Computed values

Q: What does MACE-MPA-0+D3(BJ) (machine-learned potential) give for tellurium substituting for bismuth (TeBi) in Cs2Sr2AsBi (#99) (sublattice concentration 1/4)?
A: The substitution energy E_sub is -0.89 eV.

Q: What does DFT-LDA give for substitutional sodium (NaMo) in bcc molybdenum (sublattice concentration 1/32) (remark: doubtful: it includes the strain energy of another functional's geometry)?
A: The substitution energy E_sub is 2.92 eV.

Q: What does GGA-PBEsol give for gold substituting for lead (AuPb) (site 1 of 6) in Pb6SSe3Te2 (#25) (sublattice concentration 1/24) (remark: doubtful)?
A: The substitution energy E_sub is 1.56 eV.

Task: estimate the GGA-PBEsol result for platinum substituting for silicon (PtSi) in ilmenite-type magnesium metasilicate (sublattice concentration 1/8).
Answer: substitution energy E_sub 7.24 eV

Task: estimate the r2SCAN meta-GGA result for manganese substituting for zirconium (MnZr) in lanthanum zirconate pyrochlore (sublattice concentration 1/8).
Answer: substitution energy E_sub 5.58 eV

Task: estimate the r2SCAN meta-GGA result for indium substituting for aluminum (InAl) (site 1 of 2) in ScAlN2 (scandium aluminum nitride) (#156) (sublattice concentration 1/8).
Answer: substitution energy E_sub 2.88 eV

Q: What does r2SCAN+SOC give for tin substituting for aluminum (SnAl) in intermetallic LaAg6Al2 (#123) (sublattice concentration 1/8) (remark: doubtful: it includes the strain energy of another functional's geometry)?
A: The substitution energy E_sub is -0.21 eV.

Task: estimate the vdW-DF-C09 result for silver substituting for magnesium (AgMg) in MgCdZnO3 (magnesium cadmium zinc oxide) (#12) (sublattice concentration 1/6) (remark: doubtful: it includes the strain energy of another functional's geometry).
Answer: substitution energy E_sub 6.03 eV